r2SCAN+rVV10 predicts that a surface Cu atom (bonded to 11 Cu, and to Al of the adsorbate; 1.1 Å below the adsorbate-free surface's top heavy atom) beside the adsorbed product of the step AlMe3 → AlMe2* + Me* on clean (110) surface of copper (coverage 0.93 per nm²) (remark: the product may have lower forms) has a min. Cu-Cu bond distance of 2.47 Å, a Cu-Cu bond length (max) of 2.58 Å and a surface–adsorbate Cu–Al bond length of 2.49 Å.